With r2SCAN+U, we obtain for Ca<sub>3</sub>Mn<sub>2</sub>Ir<sub>2</sub>O<sub>12</sub> (P1) an electrons per atom (filled shells, Mn 3d) of 4.8, a band centre from the Fermi level (filled shells, Mn 3d) of -4.60 eV, an electrons per atom (filled shells, Ir 5d) of 6.2, a band centre from the Fermi level (filled shells, Ir 5d) of -5.03 eV, an electrons per atom (filled shells, O 2p) of 5.0 and a band centre from the Fermi level (filled shells, O 2p) of -3.74 eV.
Calculations on KAg<sub>2</sub>TaSe<sub>4</sub> (Ama2) with r2SCAN+rVV10 yield an electrons per atom (filled shells, K 3p) of 6.0, a band centre from the valence band top (filled shells, K 3p) of -14.18 eV, an electrons per atom (filled shells, Ag 4d) of 9.7, a band centre from the valence band top (filled shells, Ag 4d) of -3.87 eV, an electrons per atom (filled shells, Ta 5d) of 3.9 and an electrons per atom (filled shells, Se 4p) of 4.6.
With r2SCAN+rVV10, we obtain for La4RuCl5 (C2/m) an electrons per atom (filled shells, La 5d) of 1.8, a band centre from the Fermi level (filled shells, La 5d) of -2.83 eV, an electrons per atom (filled shells, La 4f) of 0.2, a band centre from the Fermi level (filled shells, La 4f) of -2.79 eV, an electrons per atom (filled shells, Ru 4d) of 7.2 and a band centre from the Fermi level (filled shells, Ru 4d) of -2.37 eV.
With DFT-r2SCAN, we obtain for Ni<sub>3</sub>InAs (Pmmn) an electrons per atom (filled shells, Ni 3d) of 8.9, a band centre from the Fermi level (filled shells, Ni 3d) of -2.00 eV, an electrons per atom (filled shells, In 5s) of 1.2, a band centre from the Fermi level (filled shells, In 5s) of -6.03 eV, an electrons per atom (filled shells, In 5p) of 2.2 and a band centre from the Fermi level (filled shells, In 5p) of -3.63 eV.
With DFT-r2SCAN, we obtain for YMgPdIn (F-43m) an electrons per atom (filled shells, Y 4d) of 2.3, a band centre from the Fermi level (filled shells, Y 4d) of -2.04 eV, an electrons per atom (filled shells, Pd 4d) of 9.4, a band centre from the Fermi level (filled shells, Pd 4d) of -2.77 eV, an electrons per atom (filled shells, In 5s) of 1.3 and a band centre from the Fermi level (filled shells, In 5s) of -5.77 eV.
Calculations on K<sub>3</sub>Co<sub>2</sub>Cl<sub>2</sub>F<sub>5</sub> (Imm2) with r2SCAN+U yield an electrons per atom (filled shells, K 3p) of 6.0, a band centre from the valence band top (filled shells, K 3p) of -11.27 eV, an electrons per atom (filled shells, Co 3d) of 7.2, a band centre from the valence band top (filled shells, Co 3d) of -2.23 eV, an electrons per atom (filled shells, Cl 3p) of 5.7 and a band centre from the valence band top (filled shells, Cl 3p) of -1.46 eV.
With r2SCAN+rVV10, we obtain for Y6SnGe2Te3 (C2/m) an electrons per atom (filled shells, Te 5p) of 4.6 and a band centre from the Fermi level (filled shells, Te 5p) of -3.52 eV.
With r2SCAN+rVV10, we obtain for AuPS<sub>2</sub> (Cm) an electrons per atom (filled shells, Au 5d) of 9.4, a band centre from the valence band top (filled shells, Au 5d) of -4.71 eV, an electrons per atom (filled shells, P 3p) of 3.2, an electrons per atom (filled shells, S 3p) of 4.5 and a band centre from the valence band top (filled shells, S 3p) of -2.92 eV.